We ran RPBE//rev-vdW-DF2 on the reaction Ru(dmpd)2* + O* → Ru(CH3C(CH2)CHC(CH2)CH2)(dmpd)* + OH* on Ru(10-15) precovered with 5.9 O per nm² (1.69 nm² cell, dmpd: 2,4-dimethylpentadienyl) (remark: the layer rearranges into a higher form than its reference, and a lower one may exist; the search may have missed a lower arrangement of the layer; it binds differently on the clean surface; the clean surface's cell may differ in width) and found that its TS energy shift, covered minus clean surface, gas-referenced is 2.09 eV.
We ran optB88-vdW//rev-vdW-DF2 on the reaction MoO2Br2* → MoO2Br* + Br* on Mo(321) precovered with 10.8 H per nm² (1.11 nm² cell) (remark: the same calculation in rev-vdW-DF2 missed its lab check on clean surfaces' barriers; the layer rearranges into a higher form than its reference, and a lower one may exist; the clean surface's value is doubtful) and found that its TS energy shift, covered minus clean surface, gas-referenced is 1.59 eV.